First-principles data

We ran DFT (r2SCAN) on magnesium at the Σ5 (210)[001] symmetric tilt grain boundary in fcc aluminum (Al substitutional site, 2.0 Å off the boundary plane, 1 solute/0.89 nm²) (remark: this method missed its lab check) and found that its segregation energy relative to a substitutional site in bulk Al (negative = favorable segregation) is -0.14 eV.